Simulation summary

monoclinic Sr3Ba3S2Se4 (C2, monoclinic) was studied in HSE, where its harmonic mean of the directional hole effective masses equals 0.567 m0 and its Ba3SSe2–Sr3SSe2 mixing energy (Immm endmembers as reference) equals 15.34 meV per atom.
rhombohedral Ag3NaK2Sb2 (R-3m, rhombohedral) was studied in r²SCAN+D3(BJ)-ATM, where its harmonic mean of the directional hole effective masses equals 0.726 m0.
cubic CrMgBa2O6 (Fm-3m, cubic) was studied in GGA-PBEsol (remark: doubtful), where its harmonic mean of the directional hole effective masses equals 2.167 m0.
tetragonal Ba2SH2 (I4/mmm, tetragonal) was studied in N12, where its harmonic mean of the directional hole effective masses equals 1.754 m0, its Voigt–Reuss–Hill shear modulus equals 14.82 GPa, its VRH-averaged elastic modulus E equals 39.43 GPa, its C11 equals 84.75 GPa and its C12 equals 10.80 GPa.
monoclinic SnCa2GeSe4 (P2/m, monoclinic) was studied in r²SCAN, where its harmonic mean of the directional hole effective masses equals 0.331 m0.
Within HLE17, rhombohedral Al3Ga2N5 (R3m, rhombohedral) is found to have a harmonic mean of the directional hole effective masses of 0.639 m0.
monoclinic MgGeO3 (P21/m, monoclinic) was studied in LDA, where its harmonic mean of the directional hole effective masses equals 3.186 m0.
Within PBEsol+D3(BJ), monoclinic AsSBr (P21/m, monoclinic) is found to have a harmonic mean of the directional hole effective masses of 1.090 m0, a Voigt–Reuss–Hill shear modulus of 13.23 GPa, a VRH-averaged elastic modulus E of 34.53 GPa and a Poisson's ratio (Voigt–Reuss–Hill average) of 0.304.
trigonal Ag2KCsTe2 (P-3m1, trigonal) was studied in TM, where its harmonic mean of the directional hole effective masses equals 0.170 m0.
Within HSE, cubic YKFr2Cl6 (Fm-3m, cubic) (remark: doubtful) is found to have a harmonic mean of the directional hole effective masses of 2.452 m0.
Within GGA-PBEsol, triclinic InLiRb2Br2Cl4 (P-1, triclinic) (remark: doubtful) is found to have a harmonic mean of the directional hole effective masses of 1.440 m0.
Within r²SCAN, orthorhombic TaCs2OBr3Cl2 (Fmm2, orthorhombic) is found to have a harmonic mean of the directional hole effective masses of 1.222 m0, a Γ-point frequency of the computational cell's topmost phonon branch of 932.5 1/cm and a Cs2TaOCl5–Cs2TaOBr5 mixing energy (I4mm endmembers as reference) of -0.252 meV per atom.
Within GGA-PBEsol, orthorhombic Au4NaKRb2Se2S2 (Imm2, orthorhombic) is found to have a harmonic mean of the directional hole effective masses of 0.807 m0 and a Γ-point frequency of the computational cell's topmost phonon branch of 336.2 1/cm.
Ge5S4Se (R-3m) was studied in HISS+SOC (remark: doubtful), where its harmonic mean of the directional hole effective masses equals 0.046 m0.
Within r²SCAN, LiAlS2 (P63/mmc) is found to have a harmonic mean of the directional hole effective masses of 0.837 m0.
Within LDA, monoclinic LuYSi2O7 (C2, monoclinic) is found to have a harmonic mean of the directional hole effective masses of 2.582 m0 and an Y2Si2O7–Lu2Si2O7 mixing energy (C2/m endmembers as reference) of -0.509 meV per atom.
AuAlS2 (R-3m) was studied in mTASK, where its harmonic mean of the directional hole effective masses equals 0.630 m0.
Within PBEsol+D3, PbZn3Se2STe (Cm) (remark: doubtful) is found to have a harmonic mean of the directional hole effective masses of 0.720 m0.
Within v2-sregTM, orthorhombic TiNa2Rb2Te4 (C222, orthorhombic) is found to have a harmonic mean of the directional hole effective masses of 0.939 m0.
La2OSeF2 (R-3m) was studied in r²SCAN+rVV10, where its harmonic mean of the directional hole effective masses equals 1.213 m0.
Within LDA, monoclinic Bi2SrBaO2Se3 (Cm, monoclinic) is found to have a harmonic mean of the directional hole effective masses of 0.414 m0 and a Sr2Bi2O2Se3–Ba2Bi2O2Se3 mixing energy (C2/m endmembers as reference) of 4.080 meV per atom.
Within rVV10, triclinic Si3GeS8 (P1, triclinic) is found to have a harmonic mean of the directional hole effective masses of 1.433 m0, a Voigt–Reuss–Hill shear modulus of 10.03 GPa, a VRH-averaged elastic modulus E of 25.75 GPa, a Γ-point frequency of the computational cell's topmost phonon branch of 558.5 1/cm, a SiS2–GeS2 mixing energy (P21/c endmembers as reference) of 0.867 meV per atom and a Poisson's ratio (Voigt–Reuss–Hill average) of 0.284.
tetragonal MgNa2H4 (I4/mmm, tetragonal) was studied in WC (remark: doubtful), where its harmonic mean of the directional hole effective masses equals 0.969 m0.
monoclinic Sc2Au2SeS3 (Cm, monoclinic) was studied in GGA-PBEsol, where its harmonic mean of the directional hole effective masses equals 0.739 m0, its Voigt–Reuss–Hill shear modulus equals 8.92 GPa, its VRH-averaged elastic modulus E equals 23.91 GPa, its Poisson's ratio (Voigt–Reuss–Hill average) equals 0.340 and its longitudinal wave velocity of the polycrystalline aggregate equals 2.522 km/s.